the gas-phase dissociative ionization e⁻ + CF3CHFCHF2 → CF3CHFCHF⁺ + F + 2 e⁻, parent molecule: 1,1,1,2,3,3-hexafluoropropane by CCSD(T)//ωB97X-D3(BJ) → thermochemical threshold energy at 0 K 14.02 eV
H2O adsorbed on Ru(0001) precovered with 7.9 O per nm², 1.02 nm² cell by r²SCAN+rVV10//rev-vdW-DF2 (remark: the same calculation in rev-vdW-DF2 missed its lab check on clean surfaces) → adsorption energy (negative if bound) -0.94 eV, change in adsorption energy from the clean surface (positive if weaker) -0.20 eV
gas-phase dissociative ionization e⁻ + SiH3(OPh) → SiH2(OPh)⁺ + H + 2 e⁻ by r²SCAN-D4//ωB97X-D3(BJ) (remark: not checked against measurements) → thermochemical threshold energy at 0 K 10.88 eV
InGaZnO4 (amorphous, low density, 5.53 g/cm³), Ga atom (neighbours O at 1.90, 1.93, 1.93 and 1.98 Å; H at 1.68 Å; nearest metal Zn at 3.03 Å; 1.68 Å from the defect) at an O vacancy holding one H (charge -1; as H on metal; the missing O was bonded to 2 In and 1 Ga; nearest metals In at 1.4 Å, In at 2.1 Å, Ga at 2.7 Å, Ga at 3.2 Å and Zn at 3.2 Å) by HSE06 on r²SCAN geometries (remark: such values missed their lab check; a learned potential made the glass; it may ionize in a larger cell; metals trap two of the electrons, and in HSE06 such forms are almost never as stable as charge +1) → quadrupole coupling C_Q of ⁷¹Ga 13.1 MHz, field-gradient asymmetry η 0.13
conversion of adsorbed Mo(NH2)Cl3 to adsorbed Mo(HCl)(NH)Cl2 on Mo/N-terminated β-Mo2N(001) by harmonic transition-state theory on RPBE//rev-vdW-DF2 → log10 of the forward rate constant in s⁻¹ (200 °C) -11.1, log10 of the forward rate constant in s⁻¹ (300 °C) -6.7, log10 of the forward rate constant in s⁻¹ (400 °C) -3.5, log10 of the backward rate constant in s⁻¹ (300 °C) 10.5
gas-phase dissociative electron attachment e⁻ + AlH2(SiMe3) → AlH(SiMe3) + H⁻ by r²SCAN-D4//ωB97X-D3(BJ) (remark: not checked against measurements) → thermochemical threshold energy at 0 K 2.62 eV
gaseous GeHEt2, name: diethylhydridogermanium by ωB97M-V//ωB97X-D3(BJ) (remark: not checked against measurements) → vertical ionization energy 7.41 eV, adiabatic ionization energy 6.51 eV, vertical electron affinity 0.66 eV, adiabatic electron affinity 1.35 eV, anion vertical detachment energy 1.82 eV
thermal ALD of RhSi on Si-terminated MnP-type RhSi(011) (axes b < a < c) from Rh(C2H4)2Cp, then SiHCl3, then H2, doses: 10 Pa for 2 s then 100 Pa for 10 s then 100 Pa for 10 s, with 5 s purges by a mean-field microkinetic model on rev-vdW-DF2 (worse than guessing on published processes) (remark: this model missed its lab check; the model has no sink for the precursor's carbon, so any that stays limits growth; some by-products' volatility is assumed; no growth of RhSi, with solid SiC favoured; that may be false, as this functional puts deposition too far uphill) → net Rh growth per cycle (200 °C) 0.00 atoms/nm², net Si growth per cycle (200 °C) 0.00 atoms/nm²
methyl-functionalized amorphous SiO2 (model of SiOCH) with 2.8 Si-CH3/nm² and 1.4 OH/nm², reaction [C6H14Si]H* + RuO4 → [C6H14Si]ORuO2(OH)* at a full inhibitor layer of butyl(dimethylamino)dimethylsilane (bound by SiMe2(nBu)(NMe2) + H* → SiC6H15* + C2H7N; 0.7 per nm²), 1.45 nm² slab cell, gas phase at 10 Pa by transition-state theory on rev-vdW-DF2//r²SCAN+rVV10 (remark: not checked against measurements; one patch of a glass that a learned potential made; the slab may have a lower form; with estimated vibrations) → Arrhenius activation energy of the reaction from the adsorbed state (250 °C) 0.83 eV, log10 of the rate constant of the reaction from the adsorbed state in s⁻¹ (250 °C) 4.6, log10 of the reverse rate constant in s⁻¹ (250 °C) 0.1, log10 of the reaction probability per collision (250 °C) -8.9
amorphous HfO2 with 6.7×10¹⁴ OH/cm², reaction O-H* + BCl3 → O-BCl2* + HCl, 1.19 nm² periodic slab model by ωB97M-V//r²SCAN+rVV10 (remark: r2SCAN+rVV10 missed its lab check on barriers; one patch of a glass that a learned potential made; the products lie above the transition state; the saddle covers only an earlier part of the step) → transition-state energy (relative to the separated reactants) -1.91 eV
clean Mo(110), Mo(CO)6 adsorbed on a full inhibitor layer of acetylacetone (enol) (bound by Hacac → C5H7O2* + ½ H2; 3.3 per nm²), 1.54 nm² periodic slab model by optB88-vdW//r²SCAN+rVV10 (remark: not checked against measurements) → molecular adsorption energy (negative if bound) -0.57 eV
hexagonal cadmium sulphide, Na at an interstitial site by DD-RSH-CAM + a hydrogenic model with r²SCAN's band mass (remark: a lower state may be missing; this method missed its lab check) → transition level above valence band (+1/0) 2.78 eV, transition level below conduction band (+1/0) 0.03 eV; vs measured: CdS (P63mc): defect level below the conduction band 31.5 meV (for Na, donor, interstitial)
uncovered (111) face of CoSi2 with a terminal silicon–cobalt–silicon trilayer, surface Si atom (bonded to 3 Co and 3 Si, and to O of the adsorbate; level with the adsorbate-free surface's top heavy atom) beside intact adsorbed AlMe2(OiPr), θ = 0.91 nm⁻² by r²SCAN+rVV10 (remark: at best metastable, as a reacted form is lower) → shortest bond length Si-Co 2.27 Å, longest bond length Si-Co 2.30 Å, shortest bond length Si-Si 2.58 Å, longest bond length Si-Si 2.60 Å, bond length Si-O (to the adsorbate) 1.73 Å
amorphous Al2O3 with 7.2 OH per nm², reaction O-[C4H12NSi]* + Mo(NtBu)2(NMe2)2 → O-Mo(NtBu)2(NMe2)* + [C4H12NSi]NMe2 (Mo(NtBu)2(NMe2)2 = bis(tert-butylimido)bis(dimethylamido)molybdenum) at a full inhibitor layer of bis(dimethylamino)dimethylsilane (bound by SiMe2(NMe2)2 + H* → SiC4H12N* + C2H7N; 1.8 per nm²), 1.11 nm² cell by optB88-vdW//r²SCAN+rVV10 (remark: not checked against measurements; a higher saddle may lie on the way; an unconfirmed saddle; crowded by its periodic images; one patch of a glass that a learned potential made; the slab has a lower form) → activation barrier (from the adsorbed state) 3.36 eV
cristobalite-like GeSe2 (I-42d), B on Ge's site, in the growth that favours it most, with chemical potentials relative to the elements of -0.44 eV for B and -0.84 eV for Ge by r²SCAN+rVV10 with HSE06 band edges (remark: not checked against measurements) → formation energy with Fermi level at valence band top (charge +1) 0.64 eV, formation energy with Fermi level at valence band top (charge -1) 1.38 eV, formation energy with Fermi level in mid gap 0.19 eV
CuAu-I Ga0.5Al0.5As, Ru at the Ga position, alloy with an ordered atomic arrangement by DD-RSH-CAM (remark: less sure for a partly filled d or f shell) → transition level above valence band (+1/0) 0.78 eV, transition level below conduction band (+1/0) 1.25 eV, transition level above valence band (0/-1) 1.22 eV, transition level below conduction band (0/-1) 0.81 eV, transition level above valence band (-1/-2) 1.64 eV, transition level below conduction band (-1/-2) 0.39 eV
4H-silicon carbide (P6_3mc), Ti at the Si position adjacent to a missing Si atom, 4H polytype, charge -2, spin 1, on the hexagonal site of Si and the quasi-cubic site of Si, about Cs symmetry, nucleus: C with 3 Si at 1.83 Å, with the most spin, mean of 2 alike by r²SCAN on HSE06 geometries → net spin on the atom (in its Voronoi cell) 0.534 electrons
solid Zn2(C6H10NS2)4 (C6H10NS2 has SMILES S=C([S-])N1CCCCC1), molecular crystal, sp. gr. P-1, Z(primitive) = 1 by rev-vdW-DF2 → density 1.637 g/cm³
coherently strained V on TiN(111) with a full O monolayer where the next N layer would sit, 1 ML coverage by r²SCAN+rVV10 (remark: an idealized termination) → work function 3.78 eV, shortest distance from the first layer to substrate O 1.94 Å, Bader charge per atom of the first layer 0.36 e, magnitude of the top layer's Hirshfeld spin moment per atom 2.85 μB, top layer's d-band centre relative to the Fermi level 1.06 eV
single gas-phase pair of neutral Li and Be atoms, lowest-lying state found, central collision (b = 0), energy in the centre-of-mass frame by scalar-relativistic ωB97M-V (remark: not checked against measurements) → distance of closest approach (at 1 eV) 1.761 Å, distance of closest approach (at 3 eV) 1.431 Å, distance of closest approach (at 10 eV) 0.968 Å, distance of closest approach (at 30 eV) 0.628 Å, distance of closest approach (at 100 eV) 0.3987 Å, distance of closest approach (at 300 eV) 0.2311 Å
MoOCl4 + HCOOH → MoO(HCOO)Cl3 + HCl (gas-phase protonolysis) by ωB97X-D3(BJ) → reaction entropy at 298 K and 1 bar -21.4 J/(mol K), zero-point contribution to the reaction enthalpy -10.9 kJ/mol
diamond cubic Si (Fd-3m), S on Si's site next to interstitial O, charge +1, spin 1/2, about C1 symmetry, nucleus: Si with 4 Si at 2.35 to 2.36 Å, 3.64 Å from the atom with the most spin by DD-PBE0 on HSE06 geometries → net spin on the atom (in its Voronoi cell) 0.029 electrons
Al/Ni-terminated NiAl(110): AlH(N(CH3)3)* -> AlH* + N(CH3)3* by rev-vdW-DF2 → Al-N distance in the transition state (breaking bond) 3.53 Å, magnitude of the transition state's imaginary frequency (rigid slab) 49 cm-1, net Bader charge on the adsorbate in the transition state 0.77 e, zero-point correction to the forward barrier -0.06 eV
aqueous [CuI(H2O)4]⁺, square pyramidal, doublet by B3LYP-D4/C-PCM with 12 explicit outer waters → mean bond length from Cu to I 2.679 Å, mean bond length from Cu to water 2.079 Å, number of hydrogen bonds donated to the outer waters 8, number of hydrogen bonds accepted from the outer waters 2